Q: What does r2SCAN+rVV10 give for a slab model of the orthorhombic Pca21 HfO2 (011) surface (free-standing, 8 cation layers) (polar axis c, with 1 H2O taken up on each face and 1 × (H⁺ taken off on the positive face and H⁺ added on the negative face) per 37 Å² cell) (remark: the same calculation in HSE06 missed its lab check; sensitive to the arrangement of H; the k-mesh can miss a band edge)?
A: The IP (bulk VBM, P⁺ surface) is 7.49 eV and the bulk-referenced IP on the negative side of the polarization is 7.14 eV.

Task: estimate the r2SCAN+rVV10 result for a freestanding (011)-oriented monoclinic ZrO2 (P21/c) thin film with a thickness of 4 cation layers (bare) (remark: not checked against measurements; the k-mesh can miss a band edge).
Answer: ionization energy averaged over both surfaces 6.39 eV, χ (mean of both faces) 2.14 eV and theoretical E_gap (counting any surface states) 4.25 eV

Task: estimate the one-shot HSE06 on r2SCAN+rVV10 orbitals and geometries result for a free-standing (010) film of 8 cation layers cut from polar orthorhombic (Pca21) Hf0.5Zr0.5O2 (polar axis c, Hf and Zr in alternate planes, in-plane lattice relaxed, with areas as cut, bare) (remark: this method missed its lab check; the k-mesh can miss a band edge).
Answer: IP (bulk VBM, average of both sides) 8.49 eV

Task: estimate the one-shot HSE06 on r2SCAN+rVV10 orbitals and geometries result for a free-standing (01-11) film of 6 cation layers cut from hexagonal (P-3m1) La2O3 (indexed on a 3.9 × 3.9 × 6.1 Å cell, 2×1 cell, with 5 HF taken up on each face per 55 Å² cell) (remark: this method missed its lab check; sensitive to the arrangement of H; the k-mesh can miss a band edge).
Answer: IP (bulk VBM, average of both sides) 6.72 eV

Task: estimate the HSE06 on r2SCAN+rVV10 geometries result for the 6-cation-layer unsupported (112) slab of anatase TiO2 (space group I41/amd) (at -2% biaxial strain, bare) (remark: this method missed its lab check; the k-mesh can miss a band edge).
Answer: IP (bulk VBM, average of both sides) 8.91 eV

Q: What does r2SCAN+rVV10 give for a free-standing (100) film of 10 cation layers cut from rutile (P42/mnm) SnO2 (bare) (remark: the same calculation in HSE06 missed its lab check; the k-mesh can miss a band edge)?
A: The IP (bulk VBM, average of both sides) is 8.36 eV.